First-principles data

Task: estimate the HSE03 result for a (001)-oriented BaCdO$_{2}$ surface (Pnma) (17.9 Å film).
Answer: ionization potential (IP) 5.91 eV

Task: estimate the BEEF-vdW result for Ge$_\text{Sn}$ in Hf$_{4}$NiSn (P4/mcc) (1 in 4).
Answer: substitution energy -1.06 eV